DFT results

Crystal; Space group; Case; Functional; Remark; Result
gas-phase reaction Ir(acac)(C4H6) → Ir(C4H6) + acac; -; C4H6: butadiene, acac: acetylacetonato; a collision-limit estimate on r2SCAN-D4//PBE0-D3(BJ); not checked against measurements; "upper-limit estimate of log10(k∞ / s⁻¹) at T = 200 °C -33.2; upper-limit estimate of log10(k∞ / s⁻¹) at T = 300 °C -23.6; upper-limit estimate of log10(k∞ / s⁻¹) at T = 400 °C -17.0"
2H-MoSe2; P63/mmc, no. 194; B at an interstitial site (B_i); HSE06; "a lower state may be missing; this method missed its lab check"; "upper limit of the stable charge-state range 1 e; q_min (lowest stable charge state) -1 e"
Sb_i in amorphous Si2N2O; -; mean over cells' lowest sites; HSE06 on r2SCAN geometries; "not checked against measurements; a learned potential made the glass; the guest binds to a flaw of the glass in some cells"; "trap level Et − Ev (3+/2+) 0.59 eV; trap level Et − Ev (2+/+) 1.11 eV; trap level Et − Ev (+/0) 2.41 eV; trap level Et − Ev (0/-) 2.72 eV"
amorphous InGaZnO4 of low density (4.75 g/cm³); -; "O atom (bonded to 1 In, 1 Ga and 2 Zn; 2.67 Å from the defect) at an O vacancy holding one H (charge +1; as H on metal; the missing O was bonded to 2 In, 1 Ga and 1 Zn; nearest metals Ga at 2.0 Å, In at 2.0 Å, In at 2.5 Å, Zn at 2.8 Å and Zn at 3.5 Å)"; r2SCAN; "such values missed their lab check; a learned potential made the glass; the sign means little, as η is near 1"; "¹⁷O quadrupolar coupling constant C_Q 2.34 MHz; EFG tensor asymmetry 1"
hexagonal SiC; P63mc, no. 186; shear displacement of 1/3[1-100] across the (0001) slip plane, 6H polytype, in the glide set, with 10×10²⁰ free holes per cm³; r2SCAN; not checked against measurements; "unstable stacking fault energy γ_usf with relaxation only normal to the slip plane 2547 mJ/m²; normalized displacement at the GSFE curve maximum, with atoms relaxed only normal to the fault plane 0.5; peak restoring shear stress from the GSFE curve, normal-only relaxation 45.02 GPa; generalised stacking fault energy at complete slip, with relaxation restricted to the normal direction 1.5 mJ/m²"
Co(CO)3(NO)* → Co(CO)3* + NO* on Si-terminated CoSi2(111) with 16.1 preadsorbed Si atoms/nm²; -; 1.12 nm² cell; RPBE//rev-vdW-DF2; the reactant is unbound in this method, so this means little; Ea from the adsorbed reactant 0.88 eV
wet-etch step in which aqueous HF2⁻ and NH4⁺ together break the Si-O bond of the SiO2 model Si(OH)F2-OSiH3; -; 3 further explicit waters, etchant at 1 mol/L, its parts already together, associative path; PBE0-D3(BJ)/SMD//B3LYP-D4; this method missed its lab check; "ΔG(separated reactants → reactant complex) at 25 °C 15.2 kJ/mol; Gibbs energy of activation Δ‡G for TS1 measured from the isolated reactants (formation of the Si-F bond, 25 °C) 29.7 kJ/mol; relative free energy ΔG of the adduct IM1 at 25 °C (separated reactants taken as zero) -4.2 kJ/mol; Gibbs free energy change from the free reactants to the second transition state (formation of the Si–F bond and 3 hydrogen transfers) at 25 °C 43.1 kJ/mol; second-intermediate free energy referenced to the free reactants (adduct, 25 °C) -9.9 kJ/mol; ΔG(INT3, adduct) vs. separated reactants at 25 °C 21.3 kJ/mol"
SiClF(a) → SiCl(a) + F(a) on NiSi(111)-Ni/Si; -; -; RPBE//rev-vdW-DF2; not checked against measurements; reaction energy with each species adsorbed separately -0.73 eV
Rh(CH2CHCH2)3 on Rh(111) with 10.2 preadsorbed O atoms per nm²; -; 1.57 nm² cell; RPBE//rev-vdW-DF2; "the same calculation in rev-vdW-DF2 missed its lab check on clean surfaces; it may split as it lands"; adsorption energy penalty vs. the clean surface (positive = weaker binding) 0.34 eV
substitutional Na on the Ti site in amorphous Ti42C17N41; -; mean over sites; PBEsol on r2SCAN geometries; "not checked against measurements; a learned potential made the glass; only 2 sites gave a value; sites were chosen for an easy hop of the host's atom"; solute–vacancy binding energy for an adjacent Ti vacancy (positive = attraction) 0.57 eV
monoclinic HfO2; -; In-vacancy pair (In_Hf–v_O), on the O site with 3 Hf neighbours at a mean 2.08 Å, net spin 0 μB at charge +1 and 1 μB at charge 0; HSE06; "one charge is never the lowest (negative U); such barriers missed their lab check, and real ones can be far lower"; "height of the crossing point above the initial-state minimum in the configuration coordinate diagram, electron capture at q = +1 0.07 eV; activation barrier for capture of an electron at charge +1, Marcus model 0.05 eV"
gaseous (SiMeCl2)2; -; name: 1,1,2,2-tetrachloro-1,2-dimethyldisilane; ωB97M-V//ωB97X-D3(BJ); -; "proportion of Si 3p character in the extra electron's orbital in the optimised anion structure 42 %; proportion of Cl 3p character in the extra electron's orbital in the optimised anion structure 24 %; proportion of Si 3s character in the extra electron's orbital in the optimised anion structure 22 %; proportion of the added electron's orbital lying outside the occupied shells of the free atoms at the optimized anion geometry 8 %; r_rms of the extra electron's orbital in the relaxed anion 2.3 Å"
a Ga dangling bond (backed by two As and one O) near the interface of Al2O3 on cation-terminated In0.5Ga0.5As(001); -; 0.5 Å into the In0.5Ga0.5As from interface 2, the lower cation-terminated (001) face of In0.5Ga0.5As against Al2O3, total charge 0, reaction: Ga-H + HF → Ga-F + H2; HISS + transition-state theory with a kT/h prefactor; "one path at one site in one model; not checked against measurements"; "decadic logarithm of the ZPVE-corrected rate constant of the reverse reaction in s⁻¹ at 125 °C 1.4; decadic logarithm of the ZPVE-corrected rate constant of the reverse reaction in s⁻¹ at 400 °C 6.3"
gaseous CrO2(NH2)2; -; name: diamidodioxochromium; ωB97M-V//ωB97X-D3(BJ); -; "proportion of Cr 3d character in the extra electron's orbital in the optimised anion structure 63 %; proportion of O 2p character in the extra electron's orbital in the optimised anion structure 18 %; proportion of N 2p character in the extra electron's orbital in the optimised anion structure 12 %; proportion of the added electron's orbital lying outside the occupied shells of the free atoms at the optimized anion geometry 5 %; r_rms of the extra electron's orbital in the relaxed anion 1.3 Å"
added fluorine atom in amorphous Mo2C; -; in one cell, at the most stable site, with nearby atoms Mo 2.15, Mo 2.16, Mo 2.37 Å away; r2SCAN; "a most stable site has a host atom moved to another place, and a lower one may have been missed; a learned potential made the glass"; "fluorine vibrational wavenumber in the fixed host (lowest of three modes) 204 1/cm; F local vibrational mode (LVM) frequency (middle of three, fixed host) 279 1/cm; ν_max of the three F modes (host fixed) 427 1/cm"
In-Ga-Zn oxide (amorphous, 3:2:1 metal atomic ratio); -; "O atom (bonded to 2 In and 1 Ga; 3.26 Å from the defect) at an O vacancy (charge 0; the missing O was bonded to 2 In and 1 Ga; nearest metals In at 1.8 Å, In at 2.3 Å, Ga at 2.6 Å, Ga at 3.0 Å and Ga at 3.3 Å)"; HSE06 on r2SCAN geometries; "such values missed their lab check; a learned potential made the glass; it may ionize in a larger cell"; ¹⁷O quadrupolar coupling constant C_Q 4.91 MHz
clean MgO(100); -; etch step CH3Cl(g) → CH3 (on 1 O) + Cl (on 1 Mg) (CH3Cl breaking its C-Cl bond), 1.41 nm² cell; r2SCAN+rVV10; -; "ZPE correction to Ea (adsorbed state → TS) -0.03 eV; ZPE correction to ETS (referenced to the separated reactants) -0.02 eV; ZPE(adsorbed reactant state) − ZPE(separated reactants) 0.02 eV; ZPE correction to the reaction energy (separated reactants → product) 0.05 eV"
the reaction CH3CH2CH2* → CH3CH2CH* + H* on Mo(321); -; -; harmonic transition-state theory on rev-vdW-DF2; this method missed its lab check on barriers; "log10 of the rate constant of the forward reaction in s⁻¹ at 200 °C 7.1; log10 of the rate constant of the forward reaction in s⁻¹ at 300 °C 8.0; log10 of the rate constant of the forward reaction in s⁻¹ at 400 °C 8.7; log10 kb (s⁻¹ per site, unit coverages) at 300 °C 6.0"
monoclinic ordered In0.125Al0.875N; Cm, no. 8; B atom occupying a N lattice site (B_N), an ordered alloy, on the 2a site with 4 Al neighbours at a mean 1.94 Å, with the pure elements as reservoirs; HSE06; not checked against measurements; E_form at the VBM (q = -2) 12.44 eV
parallel bilayer of SnSe2 on HfSe2 in AbC CaB stacking; -; sites lettered from the bottom, anions in capitals, strained to a common lattice; rev-vdW-DF2; "not checked against measurements; sensitive to the choice of valence shells"; "energy difference ΔE from the AbC AbC configuration 84.47 meV per unit cell; van der Waals gap (distance between facing atomic planes) 3.662 Å"
gaseous Cu(allyl)2; -; name: bis(allyl)copper; ωB97M-V//ωB97X-D3(BJ); not checked against measurements; "AIE 5.83 eV; EA_v 0.69 eV; adiabatic electron affinity EA_ad (anion undergoes rearrangement) 1.98 eV; VDE (rearranged anion) 2.94 eV"
4H-Ag; -; -; LAK; not checked against measurements; "ballistic conductance per unit area across the (0001) plane 0.856 ×10¹⁵ S/m²; ballistic conductance per unit area across the (10-10) plane 0.861 ×10¹⁵ S/m²; ballistic conductance per unit area across the (11-20) plane 0.912 ×10¹⁵ S/m²; ballistic conductance per unit area across the (10-11) plane 0.863 ×10¹⁵ S/m²; orientation-averaged ballistic conductance per unit area 0.874 ×10¹⁵ S/m²"
Ti(NH)F2 adsorbed on N/Ti-terminated TiN(100); -; -; r2SCAN+rVV10//rev-vdW-DF2; the same calculation in rev-vdW-DF2 missed its lab check; E_f (vs. Ti(s), HF(g), NH3(g), H2(g)) -5.28 eV
substitutional Ru on Al sites at the RuAl(110)/TiN(111) interface (N-terminated TiN); -; one antisite atom per 1.64 nm², matched at 13:21 surface cells, rotated by 11.3°, TiN strained by 1.7% and -1.2%; r2SCAN; "this method missed its lab check; an idealized interface, with no sites tried inside the TiN; the host has moments that may be an artifact"; "Rice–Wang change in the work of separation per antisite atom on the RuAl fracture surface (negative if embrittling) 0.03 eV; ΔW_sep per area (antisite on the RuAl fracture surface) 0.00 J/m²"